Task: estimate the SevenNet-0 (machine-learned potential) result for Sr4IrAu (space group P4/mmm).
Answer: volume 35 Å³/atom

Q: What does DFT-r2SCAN give for Zr2Co2BiSb (space group P-4m2) (2/2 SL)?
A: The formation energy is -0.6 eV/atom.